* Fe + Au system (two neutral atoms in free space), projectile: Fe, target: Au at rest, energy: lab frame, scattering: classical, potential: repulsive part, state: lowest found: scalar-relativistic r2SCAN (remark: not checked against measurements) nuclear stopping cross section (at 128 eV) 193 eV Å², nuclear stopping cross section (at 385 eV) 369 eV Å², nuclear stopping cross section (at 1284 eV) 706 eV Å², nuclear stopping cross section (at 3851 eV) 1180 eV Å²
* Te + Cs system (two neutral atoms in free space), projectile: Te, target: Cs at rest, energy: lab frame, scattering: classical, potential: repulsive part, state: lowest found: scalar-relativistic r2SCAN (remark: not checked against measurements) nuclear stopping cross section (at 196 eV) 637 eV Å², nuclear stopping cross section (at 588 eV) 1170 eV Å², nuclear stopping cross section (at 1960 eV) 2140 eV Å², nuclear stopping cross section (at 5880 eV) 3380 eV Å²
* Mo + W system (two neutral atoms in free space), projectile: W, target: Mo at rest, energy: lab frame, scattering: classical, potential: repulsive part, state: lowest found: scalar-relativistic r2SCAN (remark: not checked against measurements) nuclear stopping cross section (at 292 eV) 609 eV Å², nuclear stopping cross section (at 875 eV) 1250 eV Å², nuclear stopping cross section (at 2916 eV) 2500 eV Å², nuclear stopping cross section (at 8748 eV) 4220 eV Å²
* Re + Pb system (two neutral atoms in free space), projectile: Re, target: Pb at rest, energy: lab frame, scattering: classical, potential: repulsive part, state: lowest found: scalar-relativistic r2SCAN (remark: not checked against measurements) nuclear stopping cross section (at 190 eV) 572 eV Å², nuclear stopping cross section (at 570 eV) 1120 eV Å², nuclear stopping cross section (at 1899 eV) 2200 eV Å², nuclear stopping cross section (at 5696 eV) 3840 eV Å²
* S + Hf system (two neutral atoms in free space), projectile: Hf, target: S at rest, energy: lab frame, scattering: classical, potential: repulsive part, state: lowest found: scalar-relativistic r2SCAN (remark: not checked against measurements) nuclear stopping cross section (at 657 eV) 682 eV Å², nuclear stopping cross section (at 1970 eV) 1260 eV Å², nuclear stopping cross section (at 6567 eV) 2210 eV Å², nuclear stopping cross section (at 19702 eV) 3420 eV Å²
* an isolated pair of neutral Fe and Xe atoms, lowest electronic state found, classical scattering by the repulsive part of the potential, Xe striking Fe at rest, by laboratory energy: scalar-relativistic r2SCAN (remark: not checked against measurements) nuclear stopping cross section (at 335 eV) 632 eV Å², nuclear stopping cross section (at 1005 eV) 1180 eV Å², nuclear stopping cross section (at 3351 eV) 2130 eV Å², nuclear stopping cross section (at 10053 eV) 3360 eV Å²
* Mn + Re system (two neutral atoms in free space), projectile: Re, target: Mn at rest, energy: lab frame, scattering: classical, potential: repulsive part, state: lowest found: scalar-relativistic r2SCAN (remark: not checked against measurements) nuclear stopping cross section (at 439 eV) 596 eV Å², nuclear stopping cross section (at 1317 eV) 1200 eV Å², nuclear stopping cross section (at 4389 eV) 2360 eV Å², nuclear stopping cross section (at 13168 eV) 3930 eV Å²
* Ta + Pt system (two neutral atoms in free space), projectile: Ta, target: Pt at rest, energy: lab frame, scattering: classical, potential: repulsive part, state: lowest found: scalar-relativistic r2SCAN (remark: not checked against measurements) nuclear stopping cross section (at 193 eV) 500 eV Å², nuclear stopping cross section (at 578 eV) 1030 eV Å², nuclear stopping cross section (at 1928 eV) 2090 eV Å², nuclear stopping cross section (at 5783 eV) 3720 eV Å²
* Cl + Ga system (two neutral atoms in free space), projectile: Cl, target: Ga at rest, energy: lab frame, scattering: classical, potential: repulsive part, state: lowest found: scalar-relativistic r2SCAN (remark: not checked against measurements) nuclear stopping cross section (at 151 eV) 225 eV Å², nuclear stopping cross section (at 453 eV) 393 eV Å², nuclear stopping cross section (at 1508 eV) 679 eV Å², nuclear stopping cross section (at 4525 eV) 975 eV Å²
* an isolated pair of neutral Mn and Hg atoms, lowest electronic state found, classical scattering by the repulsive part of the potential, Hg striking Mn at rest, by laboratory energy: scalar-relativistic r2SCAN (remark: not checked against measurements) nuclear stopping cross section (at 465 eV) 732 eV Å², nuclear stopping cross section (at 1395 eV) 1350 eV Å², nuclear stopping cross section (at 4651 eV) 2530 eV Å², nuclear stopping cross section (at 13954 eV) 4190 eV Å²
* He + Rh system (two neutral atoms in free space), projectile: He, target: Rh at rest, energy: lab frame, scattering: classical, potential: repulsive part, state: lowest found: scalar-relativistic r2SCAN (remark: not checked against measurements) nuclear stopping cross section (at 104 eV) 11.3 eV Å², nuclear stopping cross section (at 312 eV) 17.7 eV Å², nuclear stopping cross section (at 1039 eV) 24.9 eV Å², nuclear stopping cross section (at 3117 eV) 26.7 eV Å²
* Sc + Au system (two neutral atoms in free space), projectile: Au, target: Sc at rest, energy: lab frame, scattering: classical, potential: repulsive part, state: lowest found: scalar-relativistic r2SCAN (remark: not checked against measurements) nuclear stopping cross section (at 538 eV) 705 eV Å², nuclear stopping cross section (at 1614 eV) 1350 eV Å², nuclear stopping cross section (at 5381 eV) 2530 eV Å², nuclear stopping cross section (at 16144 eV) 4050 eV Å²